First-principles data

amorphous In-Ga-O with In:Ga = 1:2, Ga atom (bonded to 4 O at 1.82 to 1.89 Å), defect-free, melt-quenched sample 4 / r2SCAN with semicore states (remark: such values missed their lab check; a learned potential made the glass) / nuclear quadrupole coupling constant C_Q of ⁷¹Ga -14.5 MHz
amorphous Ga-Zn-O with Ga:Zn = 1:1, Ga atom (bonded to 4 O; 3.71 Å from the defect) at an O vacancy holding one H (charge -1; as H on metal; the missing O was bonded to 2 Ga and 1 Zn; nearest metals Ga at 1.2 Å, Ga at 1.8 Å, Zn at 2.1 Å, Ga at 3.4 Å and Ga at 3.7 Å) / r2SCAN (remark: such values missed their lab check; a learned potential made the glass; metals trap two of the electrons) / nuclear quadrupole coupling constant C_Q of ⁷¹Ga 15.4 MHz / EFG tensor asymmetry 0.64
amorphous In-Ga oxide (In:Ga = 1:5), Ga atom (bonded to 4 O at 1.81 to 1.92 Å), defect-free, quenched sample 7 / LAK on r2SCAN geometries (remark: such values missed their lab check; a learned potential made the glass) / nuclear quadrupole coupling constant C_Q of ⁷¹Ga 17.6 MHz
Ga<sub>2</sub>O<sub>3</sub> with an amorphous structure, Ga atom (with a share of the trapped electrons; neighbours O at 1.90, 1.93 and 1.96 Å; nearest metal Ga at 2.43 Å; 1.86 Å from the defect) at an O vacancy holding one H (charge -1; as H on metal; the missing O was bonded to 3 Ga; nearest metals Ga at 1.9 Å, Ga at 1.9 Å, Ga at 2.0 Å, Ga at 2.6 Å and Ga at 3.2 Å) / r2SCAN (remark: such values missed their lab check; a learned potential made the glass; metals trap two of the electrons) / nuclear quadrupole coupling constant C_Q of ⁷¹Ga -32.7 MHz / EFG tensor asymmetry 0.37
amorphous Ga-Zn-O with Ga:Zn = 5:1, Ga atom (bonded to 5 O; 3.98 Å from the defect) at interstitial H (charge +1; as a hydroxyl; nearest metals Ga at 2.4 Å, Zn at 2.5 Å, Ga at 3.0 Å, Ga at 3.1 Å and Ga at 3.2 Å) / HSE06 on r2SCAN geometries (remark: such values missed their lab check; a learned potential made the glass) / nuclear quadrupole coupling constant C_Q of ⁷¹Ga 12.2 MHz
amorphous Ga-Zn-O with Ga:Zn = 2:1, Ga atom (bonded to 4 O; to 5 O without the defect; 2.25 Å from the defect) at an O vacancy (charge +2; the missing O was bonded to 3 Ga; nearest metals Ga at 2.3 Å, Ga at 2.4 Å, Ga at 2.7 Å, Zn at 2.9 Å and Ga at 3.1 Å) / LAK on r2SCAN geometries (remark: such values missed their lab check; a learned potential made the glass; includes a lasting rearrangement of the glass) / nuclear quadrupole coupling constant C_Q of ⁷¹Ga -20.8 MHz
amorphous 1:4:1 indium-gallium-zinc oxide, Ga atom (bonded to 4 O; 2.15 Å from the defect) at an O vacancy (charge +2; the missing O was bonded to 1 Ga and 2 Zn; nearest metals Ga at 2.2 Å, Zn at 2.4 Å, Zn at 2.6 Å, Ga at 3.2 Å and Ga at 3.5 Å) / r2SCAN (remark: such values missed their lab check; a learned potential made the glass; includes a lasting rearrangement of the glass) / nuclear quadrupole coupling constant C_Q of ⁷¹Ga 42.3 MHz / EFG tensor asymmetry 0.68
amorphous In-Ga-Zn oxide (In:Ga:Zn = 2:3:1), Ga atom (bonded to 4 O; 2.74 Å from the defect) at an O vacancy (charge +2; the missing O was bonded to 4 In; nearest metals In at 2.2 Å, In at 2.4 Å, In at 2.6 Å, Ga at 2.7 Å and In at 2.8 Å) / r2SCAN (remark: such values missed their lab check; a learned potential made the glass) / nuclear quadrupole coupling constant C_Q of ⁷¹Ga 18.7 MHz / EFG tensor asymmetry 0.88